{"formula": "ordered MgHf0.5Ti1.5O5", "sg": "Cm, no. 8", "xc": "HSE06", "remark": "doubtful: it includes the strain energy of another functional's geometry", "energy of mixing from MgTi2O5 and MgHf2O5 in the Cmcm structure [meV/atom]": 13.25}